We ran r2SCAN meta-GGA on a neutral O vacancy in MnO2 (Pnnm) (24-atom cell) and found that its density of states within about 0.4 eV of the Fermi level is 0.125 states/eV per atom, its net spin moment of the cell is 0.014 μB and its largest spin moment on one atom is 3.352 μB. We ran GGA-PBEsol on a (001) film of Y2Sb (about 8 Å thick, with Lu for the outermost Y) and found that its work function is 2.91 eV.